compound, system, theory, result
gaseous SbI⁺, "doublet, cation of: antimony monoiodide", ωB97X-D3(BJ), Hirshfeld charge q(Sb) 0.73 e; Hirshfeld charge q(I) 0.27 e; spin population (Hirshfeld) of the antimony atom 0.86; spin population (Hirshfeld) of the iodine atom 0.14
gaseous SbH2(vinyl)⁺, "doublet, rearranged, cation of: dihydrido(vinyl)antimony", ωB97X-D3(BJ), Hirshfeld charge q(Sb) 0.60 e; spin population (Hirshfeld) of the antimony atom 0.78
gaseous SbH2(SH)⁺, "doublet, cation of: dihydrido(sulfanyl)antimony", ωB97X-D3(BJ), Hirshfeld charge q(Sb) 0.65 e; Hirshfeld charge per terminal H on the central Sb atom 0.05 e; q_Hirshfeld(SH) 0.25 e; spin population (Hirshfeld) of the antimony atom 0.54; spin population (Hirshfeld) of each terminal hydrogen attached to the central antimony 0.06; Hirshfeld spin population on the sulfanyl ligand 0.32
gaseous SbEt3, name: triethylantimony, ωB97X-D3(BJ), Hirshfeld charge q(Sb) 0.24 e; q_Hirshfeld per Et ligand -0.08 e
gaseous SbMe3, name: trimethylantimony, ωB97X-D3(BJ), Hirshfeld charge q(Sb) 0.27 e; q_Hirshfeld per Me ligand -0.09 e
gaseous Sb(CF3)Cl2⁻, "doublet, anion of: dichloro(trifluoromethyl)antimony", ωB97X-D3(BJ), Hirshfeld charge q(Sb) 0.15 e; Hirshfeld partial charge of the trifluoromethyl (CF₃) ligand -0.29 e; Hirshfeld charge on each Cl atom -0.43 e; spin population (Hirshfeld) of the antimony atom 0.81; CF3 Hirshfeld spin population 0.04; unpaired spin population on each chlorine from Hirshfeld analysis 0.07
gaseous SbO2Cl⁺, "doublet, cation of: chlorodioxoantimony", ωB97X-D3(BJ), Hirshfeld charge q(Sb) 1.09 e; min. signed Hirshfeld charge on one O atom -0.23 e; highest q_Hirshfeld among the O atoms -0.02 e; Hirshfeld charge q(Cl) 0.16 e; spin population (Hirshfeld) of the antimony atom 0.04; minimum Hirshfeld spin population on any O atom -0.02
gaseous SbBr2⁺, "singlet, cation of: antimony dibromide", ωB97X-D3(BJ), Hirshfeld charge q(Sb) 0.79 e; Hirshfeld charge on each Br atom 0.10 e
gaseous SbHBr2⁺, "doublet, rearranged, cation of: dibromohydridoantimony", ωB97X-D3(BJ), Hirshfeld charge q(Sb) 0.56 e; Hirshfeld charge q(H) 0.17 e; min. signed Hirshfeld charge on one Br atom 0.03 e; highest q_Hirshfeld among the Br atoms 0.24 e; spin population (Hirshfeld) of the antimony atom 0.84; spin population (Hirshfeld) of the hydrogen atom 0.01
gaseous SbCl3(NH3)⁺, "doublet, cation of: amminetrichloroantimony", ωB97X-D3(BJ), Hirshfeld charge q(Sb) 0.68 e; Hirshfeld charge on each Cl atom -0.04 e; Hirshfeld charge on the NH3 ligand 0.44 e; spin population (Hirshfeld) of the antimony atom 0.34; unpaired spin population on each chlorine from Hirshfeld analysis 0.23; ammine ligand spin population (Hirshfeld) -0.01
gaseous SbF3, name: antimony trifluoride, ωB97X-D3(BJ), Hirshfeld charge q(Sb) 0.74 e; Hirshfeld charge on each F atom -0.25 e
gaseous SbH2(NCO)⁻, "doublet, anion of: dihydrido(isocyanato)antimony", ωB97X-D3(BJ), Hirshfeld charge q(Sb) -0.08 e; Hirshfeld charge on each H atom -0.08 e; Hirshfeld charge on the isocyanato ligand -0.76 e; spin population (Hirshfeld) of the antimony atom 0.80; unpaired spin population on each hydrogen from Hirshfeld analysis 0.02; Hirshfeld spin population on the isocyanato ligand 0.16
gaseous SbH2(SiMe3)⁺, "doublet, cation of: dihydrido(trimethylsilyl)antimony", ωB97X-D3(BJ), Hirshfeld charge q(Sb) 0.48 e; Hirshfeld charge per terminal H on the central Sb atom 0.02 e; Hirshfeld charge on the trimethylsilyl ligand 0.49 e; spin population (Hirshfeld) of the antimony atom 0.81; spin population (Hirshfeld) of each terminal hydrogen attached to the central antimony 0.02; Hirshfeld spin population on the trimethylsilyl ligand 0.15
gaseous SbMe2(NCO)⁻, "doublet, anion of: (isocyanato)dimethylantimony", ωB97X-D3(BJ), Hirshfeld charge q(Sb) 0.09 e; q_Hirshfeld per Me ligand -0.17 e; Hirshfeld charge on the isocyanato ligand -0.75 e; spin population (Hirshfeld) of the antimony atom 0.78; Hirshfeld spin on each CH₃ ligand 0.05; Hirshfeld spin population on the isocyanato ligand 0.12
gaseous SbHF2⁻, "doublet, anion of: difluorohydridoantimony", ωB97X-D3(BJ), Hirshfeld charge q(Sb) 0.00 e; Hirshfeld charge q(H) -0.10 e; Hirshfeld charge on each F atom -0.45 e; spin population (Hirshfeld) of the antimony atom 0.88; spin population (Hirshfeld) of the hydrogen atom 0.02; unpaired spin population on each fluorine from Hirshfeld analysis 0.05
gaseous Sb(CF3)3⁺, "doublet, cation of: tris(trifluoromethyl)antimony", ωB97X-D3(BJ), Hirshfeld charge q(Sb) 0.61 e; Hirshfeld charge on each trifluoromethyl ligand 0.13 e; spin population (Hirshfeld) of the antimony atom 0.65; Hirshfeld spin population on each trifluoromethyl ligand 0.12
gaseous SbH2(OiPr), name: dihydrido(isopropoxo)antimony, ωB97X-D3(BJ), Hirshfeld charge q(Sb) 0.34 e; Hirshfeld charge per terminal H on the central Sb atom -0.07 e; net charge on the O-i-Pr group from Hirshfeld population analysis -0.20 e
gaseous SbH2(NH2)⁺, "doublet, cation of: amidodihydridoantimony", ωB97X-D3(BJ), Hirshfeld charge q(Sb) 0.72 e; Hirshfeld charge per terminal H on the central Sb atom 0.05 e; Hirshfeld charge of the amido ligand 0.19 e; spin population (Hirshfeld) of the antimony atom 0.47; spin population (Hirshfeld) of each terminal hydrogen attached to the central antimony 0.07; Hirshfeld spin population of the amido group 0.38
gaseous SbO, name: antimony monoxide, ωB97X-D3(BJ), Hirshfeld charge q(Sb) 0.40 e; Hirshfeld charge q(O) -0.40 e; spin population (Hirshfeld) of the antimony atom 0.78; spin population (Hirshfeld) of the oxygen atom 0.22
gaseous SbOF3, name: trifluorooxoantimony, ωB97X-D3(BJ), Hirshfeld charge q(Sb) 0.95 e; Hirshfeld charge q(O) -0.38 e; Hirshfeld charge on each F atom -0.19 e
gaseous Sb(NH2)2⁺, "singlet, cation of: diamidoantimony", ωB97X-D3(BJ), Hirshfeld charge q(Sb) 0.85 e; partial charge carried by each NH₂ moiety in the Hirshfeld scheme 0.08 e
gaseous Sb(NH2)2⁻, "singlet, anion of: diamidoantimony", ωB97X-D3(BJ), Hirshfeld charge q(Sb) -0.37 e; partial charge carried by each NH₂ moiety in the Hirshfeld scheme -0.32 e
gaseous SbHBr⁻, "singlet, anion of: bromohydridoantimony", ωB97X-D3(BJ), Hirshfeld charge q(Sb) -0.48 e; Hirshfeld charge q(H) -0.12 e; Hirshfeld charge q(Br) -0.40 e
gaseous Sb(SH)2, name: bis(sulfanyl)antimony, ωB97X-D3(BJ), Hirshfeld charge q(Sb) 0.20 e; Hirshfeld partial charge on each hydrosulfide ligand -0.10 e; spin population (Hirshfeld) of the antimony atom 0.79; Hirshfeld spin population on each sulfanyl ligand 0.11